OFR2 predicts that intermetallic AgCuAl$_6$ in P4/mmm has a density of states N(E) averaged over approximately E$_F$ ± 0.2 eV of 0.358 states/eV per atom.